the gas-phase dissociation ScCl2(SH)⁻ → ScCl2⁻ + SH; ωB97M-V//ωB97X-D3(BJ) (remark: not checked against measurements); dissociation energy at 0 K: 4.08 eV
the (-101) twin boundary in monoclinic ZrO2; DFT (r2SCAN) (remark: not checked against measurements); work of separation to the crystal's plain, relaxed faces: 2.30 J/m²; work of cleaving the perfect crystal on the boundary's planes: 2.97 J/m²
Hf0.5Zr0.5O2 in the tetragonal P42/nmc phase with 6.25% titanium substitution on the cation sublattice, Hf15Zr15Ti2O64 SQS supercell, one configuration, matched to the polar phase's (111) plane at -1% biaxial strain, own lowest-energy orientation; r²SCAN+rVV10 (remark: the tetragonal cell is distorted, and is tetragonal only on average); volume per cation site: 33.52 Å³; mean in-plane stress (positive if tensile): 0.0 GPa
amorphous Si3N4 with 4.3 NH2 and 4.3 NH per nm², reaction [C5H7O2]* + Hf(NMe2)4 → NMe2* + [C5H7O2]Hf(NMe2)3 (Hf(NMe2)4 = tetrakis(dimethylamido)hafnium) at a full inhibitor layer of acetylacetone (enol) (bound by Hacac + NH2* → C5H7O2* + NH3; 3.4 per nm²), 1.16 nm² cell; rev-vdW-DF2//r²SCAN+rVV10 (remark: not checked against measurements; from a constrained structure, not a true saddle; its edge-sharing tetrahedra may be unusually reactive; one patch of a glass that a learned potential made; other bonds change too; the slab has a lower form); transition-state energy (relative to the separated reactants): 4.73 eV; activation barrier (from the adsorbed state): 5.58 eV
gas-phase reaction GaCl2⁻ → GaCl + Cl⁻; ωB97M-V//ωB97X-D3(BJ) (remark: not checked against measurements); dissociation energy at 0 K: 1.50 eV
the aqueous conversion of [Pb(C2H3N3)(H2O)5]²⁺ (distorted pentagonal pyramidal, singlet, ligand bound by 1 ring N, protonated at ring N) to [Pb(C2H3N3)(H2O)3]²⁺ (seesaw, singlet, ligand bound by 1 ring N, protonated at ring N), balanced by liquid water; ligand, in any protonation state: 1,2,4-triazole; PBE0-D3(BJ)/SMD//B3LYP-D4 with no outer waters (remark: not checked against measurements); standard Gibbs energy change at 25 °C: -10.6 kJ/mol
vacancy of W beside O on Se's site in free-standing monolayer 2H-WSe2; hybrid DFT (HSE06) (remark: not checked against measurements); binding energy (positive if they attract) (between neutral defects): 0.52 eV
otherwise H-covered 4H-SiC(000-1), reaction CH3* → CH2* + H* (decomposition of an adsorbed fragment; the group's H moves to a surface C atom that is two bonds from its site) at two neighbouring top atoms (C-CH3 and bare C), 0.98 nm² cell; r²SCAN+rVV10; length of the new H-C bond in the product: 1.10 Å
AlN (wurtzite), Y content 8.33% of cation sites, (0001) thin film under 0% biaxial strain, one quasirandom Al44Y4N48 supercell; DFT (r2SCAN) (remark: the same calculation in r2SCAN+rVV10 missed its lab check); electromechanical coupling kt²: 8.4 %
ZnEt2 adsorbed on fluorinated bixbyite In2O3(111), with 10.1 F per nm², coverage 0.56 per nm², reacted: split into ZnC2H5 (on F) and C2H5 (on O), 1 Zn-C bond opened; rev-vdW-DF2//r²SCAN+rVV10 (remark: not checked against measurements; electrons probably enter the slab's conduction band, so it's sensitive to the cell and method; one of several forms of this termination; other products may be lower); reactive adsorption energy from the gas (negative if exothermic): -2.34 eV
zeta-Nb2O5, In substituting for Nb, μ_i = μ_i(pure element) for every species; hybrid DFT (HSE06) (remark: a hybrid suits this metal reservoir poorly; not checked against measurements); formation energy with Fermi level in mid gap: 6.26 eV; most stable charge with Fermi level in mid gap: -2 e; formation energy with Fermi level at valence band top (charge 0): 8.32 eV; formation energy with Fermi level at valence band top (charge -1): 9.19 eV; formation energy with Fermi level at valence band top (charge -2): 10.44 eV
beta-ZrF4 (-111), reaction Zr* + 4 F* + CH3OH(g) → Zr vacancy + ZrF3(OCH3)(g) + HF(g) at a top Zr atom (originally bonded to 6 F), 1.80 nm² surface cell; ωB97M-V//r²SCAN+rVV10 (remark: r2SCAN+rVV10 missed its lab check on which materials etch); overall reaction energy per atom removed: 3.09 eV